DFT (PBEsol) predicts that Pt$_{5}$Ni$_{3}$ (#119) has an E$_{form}$ of -0.05 eV atom⁻¹. r2SCAN meta-GGA gives WRu2Ni3Al4 (P4mm) an E$_{form}$ of -0.55 eV atom⁻¹. r²SCAN+rVV10 gives ScBN2 (C2/m) a mean Sc-site bond distance (CN = 3) of 2.229 angstrom. MACE-MPA-0 (machine-learned potential) gives Li2BaSiSe4 (I-42m) a volume of 25.5 Å^3/atom. HSE06 hybrid DFT gives CrPt2In (P4/mmm) (+2.4% biaxial strain in the (001) plane) a calculated E$_{g}$ of 0.00 eV. evGW@r²SCAN predicts that BiF$_{3}$ (#63) has a calculated E$_{g}$ of 7.91 eV. r2SCAN meta-GGA predicts that Y$_{3}$TiO$_{6}$ (#146) has a volume of 13.4 Å^3/atom. PET-OMat-S (machine-learned potential) predicts that Li2SnGeS4 (Cm) (remark: without LO-TO splitting) has a highest-frequency Γ mode without LO–TO splitting of 366 1/cm. PET-MAD-S 1.6 (machine-learned potential) predicts that Pb$_{3}$CdS$_{4}$ (#31) has a volume of 25.5 Å^3/atom. LAK gives Mg6SnO8 (Fm-3m) (remark: doubtful: it includes the strain energy of another functional's geometry) an E$_{form}$ of -2.75 eV atom⁻¹. DFT-LDA gives Ti$_{2}$CoIrGe$_{2}$ (#26) a DOS near E$_{F}$ (about ±0.4 eV) of 0.738 states/eV per atom. PET-OMat-S (machine-learned potential) gives V$_{2}$CoAl (#71) an E$_{form}$ of -0.30 eV atom⁻¹. r²SCAN+rVV10 predicts that ordered W$_{0.75}$Mo$_{0.25}$SeTe (#6) (+3% biaxial strain parallel to (001)) has a DOS near E$_{F}$ (about ±0.4 eV) of 0.294 states/eV per atom. MS-B86bl predicts that Sc$_{2}$Rh$_{4}$ZnAl (#166) has a calculated E$_{g}$ of 0.00 eV. HSE06 hybrid DFT gives Mg4HgPbSe4Te2 (Cm) a minimum distance from Te to its nearest neighbors of 2.773 angstrom and a first-shell Te bond distance (max.) of 3.141 angstrom. SevenNet-l3i5 (machine-learned potential) gives Sc$_{3}$PbO (#221) a volume of 18.2 Å^3/atom. PET-MAD-S 1.6 (machine-learned potential) gives SnCdSeTe (#11) (remark: doubtful: it includes the strain energy of another functional's geometry) an E$_{form}$ of -0.43 eV atom⁻¹. DFT (PBEsol) gives Ta$_{2}$Pd$_{4}$Hg$_{3}$ (#12) (lattice fixed to that of Ta$_{2}$Pd$_{4}$Au$_{3}$) a DOS near E$_{F}$ (about ±0.2 eV) of 0.571 states/eV per atom. BLYP gives ZrCuGe (#129) an E$_{form}$ of -0.47 eV atom⁻¹. PET-MAD-S 1.6 (machine-learned potential) gives Ga$_{3}$Al$_{2}$P$_{4}$Bi (#160) a volume of 22.3 Å^3/atom. EAM (force field) gives beta1-Cu3Al (Fm-3m) (+1% uniaxial strain along [111]) a volume of 11.3 Å^3/atom. MS-PBEl predicts that Sr4In2C (I41/amd) (remark: doubtful: it includes the strain energy of another functional's geometry) has an E$_{form}$ of -0.03 eV atom⁻¹. PET-OMat-S (machine-learned potential) gives Al7P2As3Sb2 (R3m) a volume of 24.5 Å^3/atom. HSE06 hybrid DFT gives ordered Mg$_{0.5}$Zn$_{0.5}$Se (#1) a crystal density of 4.164 g/cm3 and a mean nearest-neighbour (NN) spacing of 2.496 angstrom.